monoclinic TaVGa2 (Pm, No. 6) was studied in optPBE-vdW (remark: doubtful: the cell and its end members may not have kept one structure), where its mixing enthalpy with respect to Cmcm TaGa and Cmcm VGa equals 76.06 meV atom⁻¹.

monoclinic Ta3VGa4 (Cm, No. 8) was studied in r2SCAN+rVV10+SOC (remark: doubtful: it includes the strain energy of another functional's geometry), where its mixing enthalpy with respect to Cmcm TaGa and Cmcm VGa equals 43.35 meV atom⁻¹.